NaLi2BiBr6 (R-3), +2.25% biaxial strain in the (0001) plane / PBEsol / frequency of the lowest Γ-point optical mode (negative values denote imaginary frequencies): 45.00 1/cm / mean electronic dielectric constant ε∞: 3.765 / static refractive index n(0) averaged over directions: 1.940 / double refraction (ne − no): -0.218
CuNb5 (Cmmm) / PBEsol / compression modulus: 181 GPa
La2YO3 (P-3m1), ε_biax = +1.2% in the (0001) plane / PBEsol / DOS within ~0.2 eV of EF: 0.438 states/eV per atom / total energy per atom referenced to zero strain: 2.527 meV per atom / mean biaxial stress (tension positive): 2.292 GPa
TaPt2S3Se3 (Cm) / r2SCAN+D3(BJ) / average distance between Se and its 3 nearest neighbours: 2.558 angstrom
La3ZnCdSn2 (Imm2) / MACE-MPA-0 (machine-learned potential) / volume per atom: 30.0 Å^3/atom
ordered Hf0.5Zr0.5S0.75Se1.25 (P3m1), ε_biax = -1.5% in the (0001) plane / HISS / calculated electronic band gap: 1.02 eV
Sr5MgS6 (C2/m) / HSE06 / frequency of the lowest Γ-point optical mode (negative values denote imaginary frequencies): 83.83 1/cm
ZrNiSi (Imma) / r2SCAN / DOS within ~0.2 eV of EF: 0.864 states/eV per atom / direction-averaged ωp: 2.975 eV / (ρλ)_avg over directions: 15.94 10⁻¹⁶ Ω m²
LiVCoAl (F-43m), -2.4% biaxial strain in the (001) plane / HSE06 / volume per atom: 11.2 Å^3/atom
Ta2Co3Cu (R-3m), sheared by +6.75% between the [0001] and [1-100] axes / SG4 / DOS within ~0.2 eV of EF: 1.058 states/eV per atom / total energy per atom referenced to zero strain: 18.75 meV per atom / σ_shear: 7.313 GPa
ZrIr2In (Fm-3m) / TM / DOS within ~0.2 eV of EF: 0.964 states/eV per atom / mean Fermi speed: 3.049 10⁵ m/s
ordered Cd0.8Hg0.2S (I-4m2) / PBEsol / compression modulus: 61 GPa
Ca2SnO4 (Pbam), +3% (001) biaxial strain, out-of-plane dimension fixed / HISS / calculated electronic band gap: 5.29 eV [expt.: unstrained Ca2SnO4 (Pbam): band gap = 5.05 eV]
ordered In0.5Al0.5Se (R3m) / PET-OMAD-S (machine-learned potential) (remark: without LO-TO splitting) / maximum zone-center phonon frequency (no LO-TO splitting): 340 1/cm
ordered NbZr0.5Ti0.5N2 (P3m1) / HSEsol / DOS within ~0.2 eV of EF: 0.225 states/eV per atom
Z-phase TaCrN, ε_biax = -0.5% in the (100) plane / PBEsol+DMFT / highest long-lived on-site d-electron moment in the paramagnetic (PM) phase: 0.128 Bohr magnetons / highest instantaneous on-site magnetic moment of the d electrons: 1.871 Bohr magnetons / quasiparticle mass enhancement: 1.196